Simulation summary

Task: estimate the PBEsol result for the (110) surface plane of chalcopyrite AgAlSe$_{2}$ (film 6.4 angstroms in thickness).
Answer: E$_{vac}$ − E$_{VBM}$ 5.89 eV

Task: estimate the PBE result for the (100) surface plane of GeTiO$_{4}$ in Cmmm (film 16.2 angstroms in thickness).
Answer: E$_{vac}$ − E$_{VBM}$ 7.48 eV

Q: What does PBEsol give for the (010) surface of In2Al2BAs5 in Cm (6.0 Å film)?
A: The E$_{vac}$ − E$_{VBM}$ is 5.09 eV.

Task: estimate the r2SCAN+D3(BJ) result for a nanosheet of 4H-GaSe (1L).
Answer: E$_{vac}$ − E$_{VBM}$ 6.06 eV
As measured, GaSe (phase not stated) has an ionisation energy of 5.4 eV.

Task: estimate the r2SCAN result for the (100) surface of In2GaSb3 in Imm2 (4.5 Å film).
Answer: E$_{vac}$ − E$_{VBM}$ 5.00 eV

Task: estimate the PW91 result for the (010) surface plane of In$_{2}$GaAlSb$_{4}$ in Cm (film 6.8 angstroms in thickness).
Answer: E$_{vac}$ − E$_{VBM}$ 4.61 eV

Task: estimate the PBE+D3 result for the (010) surface of SnGeO4 in Cmmm (6.6 Å film).
Answer: E$_{vac}$ − E$_{VBM}$ 7.67 eV

Q: What does r2SCAN+rVV10 give for the (001) surface plane of wulfenite (PbMoO$_{4}$) in I4$_{1}$/a (film 9.0 angstroms in thickness)?
A: The E$_{vac}$ − E$_{VBM}$ is 7.09 eV.

Q: What does PBEsol give for the (11$\bar{2}$0) surface plane of Hg$_{5}$SSe$_{4}$ in R3m (film 4.3 angstroms in thickness)?
A: The E$_{vac}$ − E$_{VBM}$ is 5.37 eV.

Task: estimate the PBE+D4 result for a nanosheet of Bi$_{2}$SbAsSeTe$_{5}$ in Pm (1L) (remark: doubtful).
Answer: E$_{vac}$ − E$_{VBM}$ 5.06 eV

Q: What does HSE06@PBE give for a nanosheet of BiTeCl in P6$_{3}$mc (1L) (remark: doubtful)?
A: The E$_{vac}$ − E$_{VBM}$ is 7.17 eV.

Task: estimate the optB88-vdW result for the (11$\bar{2}$0) surface plane of GaAl$_{4}$As$_{4}$Sb in R3m (film 6.2 angstroms in thickness).
Answer: E$_{vac}$ − E$_{VBM}$ 5.15 eV

Q: What does LDA give for a (001) thin film of Mg$_{2}$ZnO$_{3}$ (~9 Å slab cut parallel to {110} of the cubic parent structure, with Ca occupying the outermost Mg sites)?
A: The E$_{vac}$ − E$_{VBM}$ is 3.10 eV.

Task: estimate the HSE06 result for the (100) surface plane of Te$_{5}$Se in C2 (film 17.6 angstroms in thickness).
Answer: E$_{vac}$ − E$_{VBM}$ 5.29 eV

Q: What does AM05 give for the (11-20) surface of HgTiN2 in P3m1 (5.1 Å film)?
A: The E$_{vac}$ − E$_{VBM}$ is 4.20 eV.

Task: estimate the LDA result for the (100) surface plane of Hg$_{4}$ZnTe$_{5}$ in Imm2 (film 6.7 angstroms in thickness).
Answer: E$_{vac}$ − E$_{VBM}$ 5.09 eV

Task: estimate the MS2 result for the (11$\bar{2}$0) surface plane of wurtzite SiC (hydrogen-terminated film, 9.2 Å thick).
Answer: E$_{vac}$ − E$_{VBM}$ 5.34 eV

Q: What does PBE+D3(BJ) give for the (010) surface plane of Ga$_{2}$AsP in Cm (film 5.9 angstroms in thickness)?
A: The E$_{vac}$ − E$_{VBM}$ is 5.46 eV.

Task: estimate the PBE+D3(BJ) result for a sheet of 2H-PbI2 in P-3m1 (2 layers).
Answer: E$_{vac}$ − E$_{VBM}$ 6.24 eV

Task: estimate the PBEsol result for the (11$\bar{2}$0) surface plane of InAlSb$_{2}$ in R3m (film 9.1 angstroms in thickness).
Answer: E$_{vac}$ − E$_{VBM}$ 4.80 eV

Task: estimate the r2SCAN result for the (10$\bar{1}$1) surface plane of hexagonal diamond Sn (hydrogen-terminated film, 8.8 Å thick).
Answer: E$_{vac}$ − E$_{VBM}$ 4.78 eV

Q: What does PBE give for the (100) surface plane of SrZnNF in P4/nmm (film 7.3 angstroms in thickness)?
A: The E$_{vac}$ − E$_{VBM}$ is 4.55 eV.

Q: What does PBEsol give for a nanosheet of CrBr$_{2}$Cl?
A: The E$_{vac}$ − E$_{VBM}$ is 6.17 eV.

Q: What does LDA+SOC give for a nanosheet of SnSSe in P6$_{3}$mc (1L) (remark: doubtful)?
A: The E$_{vac}$ − E$_{VBM}$ is 6.33 eV.